Simulation summary

| formula | symmetry | system | theory | remark | surface energy [J/m²] |
|---|---|---|---|---|---|
| B1 Pt1 | I4/mmm | (100) surface plane, slab thickness = 7.6 Å | HSE06 | doubtful: it includes the strain energy of another functional's geometry | 2.2 |
| As3 In5 P1 Sb1 | Imm2 | (010) surface plane, slab thickness = 8.7 Å | TM | doubtful: it includes the strain energy of another functional's geometry | 0.5 |
| Co1 Ni4 Pt2 | C2/m | (100) surface plane, slab thickness = 8.4 Å | PBEsol | - | 2.4 |
| Cd3 K2 P4 Sn1 | Cm | (010) surface plane, slab thickness = 8.6 Å | PBEsol | - | 0.5 |
| Mo4 Nb1 W1 | Cmm2 | (100) surface plane, slab thickness = 9.5 Å | PET-MAD-S 1.6 (machine-learned potential) | - | 3.4 |
| Br6 Ir1 Na1 Rb2 | P-3m1 | (10-10) surface plane, slab thickness = 6.4 Å | HSE06 | - | 0.1 |
| ZnTiO3 | P-1 | (001) surface, 10.0 Å film | r2SCAN+D3(BJ) | - | 0.8 |
| Hf2 Ir1 Si2 | P4/mbm | (100) surface plane, slab thickness = 9.3 Å | LDA | doubtful: it includes the strain energy of another functional's geometry | 2.4 |
| SrAg2SeTe | P3m1 | (11-20) surface, 6.8 Å film | PBEsol | - | 0.4 |
| Co1 Fe2 Ni3 | P-3m1 | (10-10) surface plane, slab thickness = 4.3 Å | r2SCAN | doubtful: it includes the strain energy of another functional's geometry | 2.4 |
| Cu2 Ru1 Y4 Zn1 | R-3m | (11-20) surface plane, slab thickness = 12.2 Å | vdW-DF2 | doubtful: it includes the strain energy of another functional's geometry | 0.9 |
| PbSn2Te3 | Immm | (010) surface, 12.7 Å film | HSE06 | - | 0.1 |
| Fe10Si | C2/m | (100) surface, 9.9 Å film | PBEsol | - | 3.2 |
| Cd1 S2 Te3 Zn4 | R3m | (11-20) surface plane, slab thickness = 4.2 Å | PBEsol | - | 0.3 |
| Cr1 I3 Rb1 | C2/m | (100) surface plane, slab thickness = 20.4 Å | PET-OMat-S (machine-learned potential) | - | 0.1 |
| Ba2 Cu1 P1 Pd6 | R-3m | (11-20) surface plane, slab thickness = 6.8 Å | PBEsol | - | 1.0 |
| PdGa3Sn | P21/m | (010) surface, 3.9 Å film | LDA | doubtful: it includes the strain energy of another functional's geometry | 0.9 |
| Al2 In1 | P-3m1 | (11-20) surface plane, slab thickness = 7.5 Å | LDA | - | 0.6 |
| C2 Hf1 Ta1 | P4/nmm | (100) surface plane, slab thickness = 9.6 Å | PBEsol | - | 3.7 |
| VCoNi2Si5 | Imm2 | (010) surface, 3.8 Å film | LDA | doubtful: it includes the strain energy of another functional's geometry | 2.0 |
| Ag3 La1 Zn2 | P6_3/mmc | (10-10) surface plane, slab thickness = 7.9 Å | vdW-DF-C09 | doubtful: it includes the strain energy of another functional's geometry | 1.5 |
| N2 Ti1 W1 | P3m1 | (11-20) surface plane, slab thickness = 4.6 Å | PBEsol | - | 1.6 |
| Au4 Si1 | C222_1 | (001) surface plane, slab thickness = 3.9 Å | r2SCAN+SOC | doubtful: it includes the strain energy of another functional's geometry | 1.2 |
| Cd1 Pb4 Te5 | C2/m | (100) surface plane, slab thickness = 7.7 Å | HSE06 | - | 0.4 |
| K3H2F | Immm | (100) surface, 9.7 Å film | PBEsol+D3(BJ) | doubtful: it includes the strain energy of another functional's geometry | 0.5 |
| Sr2PdNiAs4 | Amm2 | (010) surface, 11.1 Å film | r2SCAN | - | 0.9 |
| Ca1 In2 Ir1 | Cmcm | (010) surface plane, slab thickness = 10.4 Å | GAM | doubtful: it includes the strain energy of another functional's geometry | 0.6 |
| Co1 Cu4 Ni3 | R3m | (11-20) surface plane, slab thickness = 6.2 Å | r2SCAN | - | 2.2 |
| Al2 Ir1 Sc1 | Cmcm | (001) surface plane, slab thickness = 10.5 Å | TM | doubtful: it includes the strain energy of another functional's geometry | 1.9 |
| Fe5 Mn2 | P-1 | (010) surface plane, slab thickness = 10.6 Å | HSE06 | doubtful: it includes the strain energy of another functional's geometry | 1.7 |
| Cu3 Zn1 | Pm-3m | (111) surface plane, slab thickness = 6.3 Å | AM05 | doubtful: it includes the strain energy of another functional's geometry | 1.8 |
| Mo1 O4 Zr1 | Cmmm | (100) surface plane, slab thickness = 10.0 Å | HSE06 | doubtful: it includes the strain energy of another functional's geometry | 1.1 |